Formula & Space group & System & Functional & Calculated band gap E$_g$ [eV] \\
\hline
Mo1 Nb2 Ta1 W12 & Fmmm & at 8 GPa & r2SCAN & 0.00 \\
Al2Se5 & C2/m & at 4.5 GPa & LDA & 1.16 \\
Cd1 Ge1 Mg2 S4 & Cm & +1% biaxial strain in the (001) plane & vdW-DF-C09 & 0.00 \\
S4 Te2 V1 Zr2 & Cm & - & HSE03 & 0.00 \\